bare TiN(100), Mo(CO)6 adsorbed on a full inhibitor layer of ethanol (bound by EtOH → C2H5O* + ½ H2; 6.7 per nm²), less one molecule per cell,, 1.78 nm² cell | r2SCAN+rVV10 | nearest-neighbor distance from the molecule's C to inhibitor H 2.63 Å | z-position of the precursor Mo relative to the top heavy atom of the undisturbed layer 2.6 Å | net Bader charge of the adsorbed molecule -0.02 e
bare (111) face of iridium, tetrakis(dimethylamido)hafnium adsorbed on a full inhibitor layer of (dimethylamino)trimethylsilane (bound by SiMe3(NMe2) → SiC5H14N* + ½ H2; 1.9 per nm²), 1.59 nm² cell | r2SCAN+rVV10 | nearest-neighbor distance from the molecule's C to inhibitor H 2.55 Å | z-position of the precursor Hf relative to the top heavy atom of the undisturbed layer 1.8 Å | net Bader charge of the adsorbed molecule 0.00 e
a-SiO$_{2}$ slab with 4.1 surface OH per nm², bis(cyclopentadienyl)nickel adsorbed on a full inhibitor layer of (dimethylamino)trimethylsilane (bound by SiMe3(NMe2) + H* → SiC3H9* + C2H7N; 2.8 per nm²), less one molecule per cell,, 1.45 nm² cell | r2SCAN+rVV10 (remark: one patch of a glass that a learned potential made; the slab has a lower form) | nearest-neighbor distance from the molecule's C to inhibitor H 2.62 Å | z-position of the precursor Ni relative to the top heavy atom of the undisturbed layer 1.0 Å | net Bader charge of the adsorbed molecule 0.02 e
a-Al$_{2}$O$_{3}$ slab with 7.2 surface OH per nm², Mo(CO)6 adsorbed on a full inhibitor layer of trimethoxy(phenyl)silane (bound by SiPh(OMe)3 + H* → SiC8H11O2* + CH4O; 1.8 per nm²), 1.11 nm² cell | r2SCAN+rVV10 (remark: one patch of a glass that a learned potential made; the slab has a lower form) | nearest-neighbor distance from the molecule's C to inhibitor H 2.63 Å | z-position of the precursor Mo relative to the top heavy atom of the undisturbed layer 1.2 Å | net Bader charge of the adsorbed molecule -0.03 e